First-principles data

crystal & case & functional & remark & quadrupole coupling C_Q of ¹¹⁵In [MHz] \\
\hline
amorphous InGaZnO$_4$ generated with a cooling rate of 270 K/ps & In atom (bonded to 4 O at 2.02 to 2.13 Å), undefected host, quenched structure no. 1 & LAK on r2SCAN geometries & such values missed their lab check, which had only other elements; a learned potential made the glass & -200 \\